1. tetragonal Nb₄MoMn in P4/mmm, double counting: fixed, bands: r2scan, kelvin: 600: r²SCAN+DMFT at 600 K with a fixed double counting, paramagnetic, with an assumed rate for phonons (remark: with mostly assumed scattering) electrical resistivity at 600 K from dynamical mean-field theory 17.5 μΩ cm, paramagnetic DMFT Seebeck coefficient at 600 K -5 μV/K
2. Co2TiGe in Fm-3m: r²SCAN+DMFT at 600 K with a fixed double counting, paramagnetic, with an assumed rate for phonons electrical resistivity at 600 K from dynamical mean-field theory 132 μΩ cm
3. Fe5IrSi2 in P-4m2: r²SCAN+DMFT at 600 K with a fixed double counting, paramagnetic, with an assumed rate for phonons electrical resistivity at 600 K from dynamical mean-field theory 156 μΩ cm, paramagnetic DMFT Seebeck coefficient at 600 K -20 μV/K
4. Fe3Zn in Cmmm: r²SCAN+DMFT at 600 K with a fixed double counting, paramagnetic, with an assumed rate for phonons electrical resistivity at 600 K from dynamical mean-field theory 103 μΩ cm, DMFT Seebeck coefficient at 600 K 0.4 μV/K
5. cubic Fe₃Si in Fm3̄m: r²SCAN+DMFT at 600 K with a fixed double counting, paramagnetic, with an assumed rate for phonons electrical resistivity at 600 K from dynamical mean-field theory 168 μΩ cm, DMFT Seebeck coefficient at 600 K -16.2 μV/K
6. rhombohedral HoMg₂Co₉ in R3̄m: r²SCAN+DMFT at 600 K with a fixed double counting, paramagnetic, with an assumed rate for phonons electrical resistivity at 600 K from dynamical mean-field theory 74 μΩ cm
7. orthorhombic CrFe₁₄Si in Cmmm: r²SCAN+DMFT at 600 K with a fixed double counting, paramagnetic, with an assumed rate for phonons electrical resistivity at 600 K from dynamical mean-field theory 88 μΩ cm, paramagnetic DMFT Seebeck coefficient at 600 K -4 μV/K
8. Fe2CrAl in Fm-3m: r²SCAN+DMFT at 600 K with a fixed double counting, paramagnetic, with an assumed rate for phonons electrical resistivity at 600 K from dynamical mean-field theory 157 μΩ cm
9. tetragonal Fe₃Co₄Ga in P4/mmm: r²SCAN+DMFT at 600 K with a fixed double counting, paramagnetic, with an assumed rate for phonons electrical resistivity at 600 K from dynamical mean-field theory 136 μΩ cm, paramagnetic DMFT Seebeck coefficient at 600 K -8 μV/K
10. orthorhombic V₂Mn₃Al in Cmmm: r²SCAN+DMFT at 600 K with a fixed double counting, paramagnetic, with an assumed rate for phonons (remark: with mostly assumed scattering) electrical resistivity at 600 K from dynamical mean-field theory 112 μΩ cm
11. tetragonal LiMnN₂ in I4̄2d: r²SCAN+DMFT at 600 K with a fixed double counting, paramagnetic, with an assumed rate for phonons electrical resistivity at 600 K from dynamical mean-field theory 141 μΩ cm
12. hexagonal ZrFe₃Si₂ in P6/mmm, double counting: fixed, bands: r2scan, kelvin: 600: r²SCAN+DMFT at 600 K with a fixed double counting, paramagnetic, with an assumed rate for phonons electrical resistivity at 600 K from dynamical mean-field theory 80 μΩ cm
13. tetragonal MnRh₄ in I4/m: r²SCAN+DMFT at 600 K with a fixed double counting, paramagnetic, with an assumed rate for phonons electrical resistivity at 600 K from dynamical mean-field theory 48 μΩ cm, DMFT Seebeck coefficient at 600 K 5.7 μV/K
14. Gd2Mn2C3 in C2/m: r²SCAN+DMFT at 600 K with a fixed double counting, paramagnetic, with an assumed rate for phonons (remark: with mostly assumed scattering) electrical resistivity at 600 K from dynamical mean-field theory 104 μΩ cm, paramagnetic DMFT Seebeck coefficient at 600 K -4 μV/K
15. rhombohedral Fe₂Co₄GaSi in R3̄m: r²SCAN+DMFT at 600 K with a fixed double counting, paramagnetic, with an assumed rate for phonons electrical resistivity at 600 K from dynamical mean-field theory 184 μΩ cm, DMFT Seebeck coefficient at 600 K -32.3 μV/K
16. cubic Bi₂Ru₂O₇ in Fd3̄m: r²SCAN+DMFT at 600 K, paramagnetic, with an assumed rate for phonons electrical resistivity at 600 K from dynamical mean-field theory 178 μΩ cm
17. orthorhombic MnNi₄ in Cmmm, double counting: fixed, bands: r2scan, kelvin: 600: r²SCAN+DMFT at 600 K with a fixed double counting, paramagnetic, with an assumed rate for phonons electrical resistivity at 600 K from dynamical mean-field theory 58 μΩ cm, DMFT Seebeck coefficient at 600 K 12.4 μV/K
18. ZrCoSi in Pnma: r²SCAN+DMFT at 600 K with a fixed double counting, paramagnetic, with an assumed rate for phonons (remark: with mostly assumed scattering) electrical resistivity at 600 K from dynamical mean-field theory 110.6 μΩ cm, paramagnetic DMFT Seebeck coefficient at 600 K 7 μV/K
19. FeNi7 in Fm-3m: r²SCAN+DMFT at 600 K with a fixed double counting, paramagnetic, with an assumed rate for phonons electrical resistivity at 600 K from dynamical mean-field theory 50 μΩ cm
20. orthorhombic Hf₃Mn₂Ga₆ in Pmmn: r²SCAN+DMFT at 600 K with a fixed double counting, paramagnetic, with an assumed rate for phonons electrical resistivity at 600 K from dynamical mean-field theory 178 μΩ cm, DMFT Seebeck coefficient at 600 K 0.8 μV/K
21. cubic Fe₁₀GaB₃ in Fm3̄m: r²SCAN+DMFT at 600 K with a fixed double counting, paramagnetic, with an assumed rate for phonons electrical resistivity at 600 K from dynamical mean-field theory 92 μΩ cm
22. Ni2MnSi in Fm-3m: r²SCAN+DMFT at 600 K with a fixed double counting, paramagnetic, with an assumed rate for phonons electrical resistivity at 600 K from dynamical mean-field theory 100 μΩ cm, DMFT Seebeck coefficient at 600 K 16.1 μV/K
23. tetragonal La₄Ni₃O₁₀: r²SCAN+DMFT at 600 K, paramagnetic, with an assumed rate for phonons electrical resistivity at 600 K from dynamical mean-field theory 426 μΩ cm, DMFT Seebeck coefficient at 600 K -16.9 μV/K
24. L10 FePd in P4/mmm: r²SCAN+DMFT at 600 K with a fixed double counting, paramagnetic, with an assumed rate for phonons electrical resistivity at 600 K from dynamical mean-field theory 101 μΩ cm, DMFT Seebeck coefficient at 600 K -10.4 μV/K